formula; functional; activation barrier relative to the adsorbed reactant [eV]
reaction ScI* → Sc* + I* on Sc/Si-terminated ScSi(010) (axes c < a < b); RPBE//rev-vdW-DF2; 0.60